First-principles data

Within the Wannier-Mott model (on r2SCAN's masses and permittivity), GeAsSe in #52 (remark: by the Wannier-Mott model) is found to have a calculated exciton binding energy included in the optical gap of 0.05 eV.
Al4SiC4 in P63mc was studied in the Wannier-Mott model (on r2SCAN's masses and permittivity) (remark: by the Wannier-Mott model), where its calculated exciton binding energy included in the optical gap equals 0.06 eV.
Within the Wannier-Mott model (on r2SCAN's masses and permittivity), rhombohedral aluminum carbide in #166 (remark: by the Wannier-Mott model) is found to have a calculated exciton binding energy included in the optical gap of 0.06 eV.
ErZnAsO in #129 was studied in the Wannier-Mott model (on r2SCAN's masses and permittivity) (remark: by the Wannier-Mott model; 4f levels left out), where its calculated exciton binding energy included in the optical gap equals 0.03 eV.
Within the Wannier-Mott model (on r2SCAN's masses and permittivity), chalcopyrite lithium aluminum telluride (remark: by the Wannier-Mott model) is found to have a calculated exciton binding energy included in the optical gap of 0.09 eV.
Within the Wannier-Mott model (on r2SCAN's masses and permittivity), 2H beta-gallium selenide (remark: by the Wannier-Mott model) is found to have a calculated exciton binding energy included in the optical gap of 0.03 eV.
MgCd2Se3 in #44 was studied in the Wannier-Mott model (on r2SCAN's masses and permittivity) (remark: by the Wannier-Mott model), where its calculated exciton binding energy included in the optical gap equals 0.05 eV.
Within the Wannier-Mott model (on r2SCAN's masses and permittivity), BaZn2O3 in #71 (remark: by the Wannier-Mott model) is found to have a calculated exciton binding energy included in the optical gap of 0.17 eV.
Within the Wannier-Mott model (on r2SCAN's masses and permittivity), WMo3Se8 in #187 (remark: by the Wannier-Mott model) is found to have a calculated exciton binding energy included in the optical gap of 0.04 eV.
Within G0W0 with the Bethe-Salpeter equation (from r2SCAN), Sr2SeS in #166 (remark: another exciton's) is found to have a calculated exciton binding energy included in the optical gap of 0.31 eV.
Within the Wannier-Mott model (on r2SCAN's masses and permittivity), Cd3ZnS4 in #215 (remark: by the Wannier-Mott model) is found to have a calculated exciton binding energy included in the optical gap of 0.05 eV.
SnGeO4 in I41md was studied in the Wannier-Mott model (on r2SCAN's masses and permittivity) (remark: by the Wannier-Mott model), where its calculated exciton binding energy included in the optical gap equals 0.16 eV.
Zn2GeSiN4 in P21 was studied in the Wannier-Mott model (on r2SCAN's masses and permittivity) (remark: by the Wannier-Mott model), where its calculated exciton binding energy included in the optical gap equals 0.10 eV.
ZnTe (zinc telluride) was studied in the Wannier-Mott model (on r2SCAN's masses and permittivity) (remark: by the Wannier-Mott model), where its calculated exciton binding energy included in the optical gap equals 0.02 eV.
Within the Wannier-Mott model (on r2SCAN's masses and permittivity), MgCdGe2P4 in #82 (remark: by the Wannier-Mott model) is found to have a calculated exciton binding energy included in the optical gap of 0.04 eV.